DFT (r2SCAN) gives the (110) surface of Mg2NiAg (P4/mmm) (6.5 Å film) a surface energy of 1.1 J/m².
DFT (r2SCAN) predicts that a neutral Ga vacancy defect (13-fold site) in BaRhPt2Ga4 (R-3m) (simulation box of 32 atoms) has a density of states within about 0.4 eV of the Fermi level of 0.402 states/eV per atom.
DFT (r2SCAN) gives a substitutional Li impurity at the Cu site in Ti2TaCu6 (P6/mmm) (16.7% Li-doped) a lattice constant a of 7.374 Å, a lattice constant c of 2.553 Å, a mean distance from the doped site to its 11 nearest neighbours of 2.674 Å and a change in volume per atom of 1.304 %.
DFT-PBEsol gives a (001)-oriented Ta3Ga2N surface (P4_132) (film 3.5 angstroms in thickness) a work function of 4.0 eV.
hybrid DFT (HSE06) gives a (11-20)-oriented CsO3Br surface (R3m) (film 9.7 angstroms in thickness) an electron affinity of 1.2 eV.
r²SCAN+SOC predicts that a substitutional Te impurity at the S site (next to 3 Nb) in a sheet of NiNb2S4Se2 (substitution level 1/12) has a density of states within about 0.4 eV of the Fermi level of 0.192 states/eV per atom.
hybrid DFT (HSE06) predicts that a neutral Cu vacancy defect in A-site-ordered perovskite LaFe4Cu3O12 (simulation box of 40 atoms) (remark: doubtful) has a net spin moment of the cell of 27 μB and a largest spin moment on one atom of 3.698 μB.
r²SCAN+rVV10 predicts that Sr3FeSn2O9 (P-3m1) has a magnetic moment of 0.3 μB per atom.
DFT-PBEsol gives Cd substituting for Zn (next to 2 Ga and 1 Zn) in Ba3Zn4Ga2 (C2/m) (1 in 12) a lattice constant a of 11.90 Å, a lattice constant b of 4.628 Å, a lattice constant c of 9.158 Å, a mean distance from the doped site to its 3 nearest neighbours of 2.786 Å and a change in volume per atom of 0.602 %.
optB88-vdW predicts that the (10-11) surface of Ti2Pt3Zn2 (R-3m) (11.2 Å film) (remark: doubtful: it includes the strain energy of another functional's geometry) has a surface energy of 1.9 J/m².
DFT-PBEsol predicts that Cu substituting for Au (site 2 of 4) in Pt2PdAu9 (P4/mmm) (1 in 18) has a density of states within about 0.4 eV of the Fermi level of 0.450 states/eV per atom.
DFT (r2SCAN) predicts that a neutral vanadium vacancy defect in AgVF6 (P4_2/mcm) (simulation box of 32 atoms) has a net spin moment of the cell of 1 μB and a largest spin moment on one atom of 0.358 μB.
AM05 gives a neutral N vacancy defect (next to 1 Al, 2 Ga and 1 In) in InGa3Al2N6 (P2) (simulation box of 24 atoms) (remark: doubtful: the moment doesn't fit the electron count, so bands are partly filled on this k-mesh) a computed widest gap near the Fermi level of 1.603 eV and a computed gap between filled and empty levels of 0.000 eV.
MS1 predicts that a neutral N vacancy defect (site 4 of 8) in ordered Sc0.125Ga0.125Al0.75N (Pm) (32-site supercell, all Δμ = 0 relative to the elemental phases) (remark: doubtful: it includes the strain energy of another functional's geometry) has a formation energy of 4.4 eV.
PET-OMAD-S (machine-learned potential) gives a substitutional W impurity at the Sc site (next to 9 Ag and 1 Au) in Sc2AuAg3 (P4mm) (substitution level 1/8) a substitution energy of 3.7 eV.
r²SCAN+SOC gives a substitutional Ge impurity at the Si site (3-fold site) in Hf2Ni2Si3 (P2_1/m) (substitution level 1/12) a density of states within about 0.4 eV of the Fermi level of 0.388 states/eV per atom.
optPBE-vdW predicts that Ba3HfFe2O9 (P-3m1) (remark: doubtful: the moment doesn't fit the electron count, so bands are partly filled on this k-mesh) has a largest spin moment on one atom of 2.991 μB.
DFT (LDA) gives a substitutional Li impurity at the Si site in zircon-type ZrSiO4 (substitution level 1/6) (remark: doubtful: it includes the strain energy of another functional's geometry) a substitution energy of 11.0 eV.
DFT (LDA) predicts that a substitutional I impurity at the Se site in CdGa4Sb4Se (Cm) (substitution level 1/4) has a computed gap between filled and empty levels of 0.000 eV.
DFT (r2SCAN) gives NbRu2Fe (P4/mmm) a lattice constant a of 3.116 Å and a lattice constant c of 6.011 Å.
SOGGA gives a substitutional Co impurity at the Pt site (next to 4 Cu and 8 Pt) in Pt6CuSb (P4/mmm) (substitution level 1/24) (remark: doubtful: it includes the strain energy of another functional's geometry) a substitution energy of 0.5 eV.
PET-MAD-S 1.6 (machine-learned potential) gives a (100)-oriented TiTa8 surface (I4/mmm) (film 9.8 angstroms in thickness) a surface energy of 2.8 J/m².
r²SCAN+rVV10 predicts that V6WO12 (R-3) has a density of states within about 0.4 eV of the Fermi level of 0.297 states/eV per atom, a spin polarisation near the Fermi level of 99.86 % and a largest spin moment on one atom of 1.600 μB.
MS-B86bl predicts that BaSrSi (F-43m) (remark: doubtful) has a hole mass (harmonic mean over directions) of 0.692 m_e.
DFT-PBEsol predicts that a substitutional Mn impurity at the Fe site in EuFe4P12 (Im-3) (substitution level 1/8) has a lattice constant a of 7.740 Å, a mean distance from the doped site to its 6 nearest neighbours of 2.290 Å and a change in volume per atom of 0.917 %.
HISS+SOC gives the (11-20) surface of BaPtZnIn (R3m) (4.5 Å film) a density of states within about 0.2 eV of the Fermi level of 0.649 states/eV per atom.
rev-vdW-DF2 predicts that Nb4W2Si3Ge (Amm2) (remark: doubtful: it includes the strain energy of another functional's geometry) has a formation energy of -0.3 eV per atom.
HSE06+D3 predicts that Sc2CF2 (P-3m1) has a volume of 13 Å³ per atom.
DFT-PBEsol gives a neutral Ge self-interstitial in Ag2FeGeSe4 (Pmn2_1) (32-site supercell, all Δμ = 0 relative to the elemental phases) a formation energy of 0.8 eV.
DFT-PBEsol gives a substitutional O impurity at the C site (site 1 of 2) in Nb2TiC3 (C2/m) (substitution level 1/18) a density of states within about 0.4 eV of the Fermi level of 0.319 states/eV per atom.
hybrid DFT (HSE06) predicts that barium nickelate (P6_3mc) has a computed widest gap near the Fermi level of 3.343 eV and a computed gap between filled and empty levels of 3.343 eV.
hybrid DFT (HSE06) predicts that a (010)-oriented ordered GaP0.5Sb0.5 surface (Cm) (film 8.2 angstroms in thickness) has a surface energy of 0.6 J/m².